Within r²SCAN+rVV10, the reaction O-SiH2Me* + NH3 → O-SiHMe(NH2)* + H2 (co-reactant's ligand exchange; following O-H* + SiH3Me → O-SiH2Me* + H2; the grafted Si is bonded to one O of the surface) on α-cristobalite SiO2(101) with a single-silanol density of 4.9 nm⁻² (1.63 nm² surface cell) is found to have a Si-N distance at the transition state (a bond that the reaction forms) of 1.87 Å, a H-O distance at the transition state (a bond that the reaction forms) of 1.65 Å, a H-H distance at the transition state (a bond that the reaction forms) of 1.02 Å, a N-H distance at the transition state (a bond that the reaction breaks) of 1.06 Å, a O-H distance at the transition state (a bond that the reaction breaks) of 1.20 Å and a Si-H distance at the transition state (a bond that the reaction breaks) of 2.00 Å.